1. nickel palladium silicide (Ni2Pd2Si) (Cmmm, orthorhombic): GGA-PBEsol density of states within about 0.2 eV of the Fermi level 0.671 states/eV per atom
2. lead tin mercury sulfide (Pb2SnHgS4) (P2/m, monoclinic), on the lattice of Pb2SnHgSe4: MS2 density of states within about 0.2 eV of the Fermi level 0.083 states/eV per atom
3. calcium chromium hydride (CaCrH6) (R-3, rhombohedral): GGA-PBEsol density of states within about 0.2 eV of the Fermi level 0.132 states/eV per atom, spin polarisation near the Fermi level 4.99 %
4. Pt-Pd compound Pt3Pd5 (I-4m2, tetragonal): GGA-PBEsol density of states within about 0.2 eV of the Fermi level 1.845 states/eV per atom
5. V2CAs2 (R-3m, rhombohedral), -1.5% biaxial strain in the (0001) plane: r²SCAN+D3(BJ) (remark: doubtful: the average over energy may be far from the value at the Fermi level itself, and can even change the other way) density of states within about 0.2 eV of the Fermi level 0.726 states/eV per atom
6. Mo3Se4 (R-3m): SOGGA (remark: not the ground state; doubtful: a missing or small moment may come from starting with too little spin, or none) density of states within about 0.2 eV of the Fermi level 1.412 states/eV per atom, spin polarisation near the Fermi level -1.96 %, largest spin moment on one atom 0.793 μB
7. RhPt5 (P4/mmm), +1.5% biaxial strain in the (001) plane: AM05 density of states within about 0.2 eV of the Fermi level 1.859 states/eV per atom
8. tin beryllium sulfide (SnBeS2) (R-3m, rhombohedral), at 1.5 GPa: optB88-vdW density of states within about 0.2 eV of the Fermi level 0.150 states/eV per atom, mean Fermi velocity 5.069 10⁵ m/s
9. Ba2UCoS6 (Fm-3m): AM05 density of states within about 0.2 eV of the Fermi level 0.834 states/eV per atom, spin polarisation near the Fermi level 94.91 %, largest spin moment on one atom 0.601 μB
10. Mg-Sc-Co compound Mg2Sc2Co (I4/mmm, tetragonal), at 4 GPa: LAK density of states within about 0.2 eV of the Fermi level 0.289 states/eV per atom, spin polarisation near the Fermi level 45.81 %, largest spin moment on one atom 1.620 μB
11. Mg-Ru-Pd-Pb compound Mg3RuPd2Pb3 (P-62m, hexagonal), on the lattice of Mg3RuPd2Sn3: TM density of states within about 0.2 eV of the Fermi level 0.469 states/eV per atom
12. Pd: LDA (remark: doubtful) density of states within about 0.2 eV of the Fermi level 2.131 states/eV per atom